HSE06-D3(BJ)//r²SCAN+rVV10 run on otherwise H-passivated Si(001)-2×1 surface with rebonded SB steps, reaction H2S(g) → SH* + H* (dissociative adsorption) at two neighbouring rebonded atoms at a step's foot (bare Si and bare Si), surface cell area 4.73 nm² (remark: r2SCAN+rVV10 missed its lab check on barriers; a lower path may exist; the saddle may be that of another motion) finished: activation barrier (from the adsorbed state) = 0.02 eV, transition-state energy (relative to the separated reactants) = -0.66 eV, reverse barrier = 2.25 eV
HSE06-D3(BJ)//r²SCAN+rVV10 run on low-cristobalite SiO2(101) with 4.9 single silanol groups per square nanometre, reaction Hf-O-H* + HfCl4 → Hf-O-HfCl3* + HCl (next cycle's ligand exchange; following O-H* + HfCl4 → O-HfCl3* + HCl and then O-HfCl3* + H2O → O-HfCl2(OH)* + HCl and then O-HfCl2(OH)* + H2O → O-HfCl(OH)2* + HCl and then O-HfCl(OH)2* + H2O → O-Hf(OH)3* + HCl; the grafted Hf is bonded to one O and one OH of the surface), surface cell area 1.63 nm² (remark: r2SCAN+rVV10 missed its lab check on barriers; a lower path may exist) finished: activation barrier (from the adsorbed state) = 1.32 eV, transition-state energy (relative to the separated reactants) = -0.68 eV, reverse barrier (from the adsorbed products) = 0.13 eV, overall barrier (largest rise from any state to a later one, desorption included) = 1.32 eV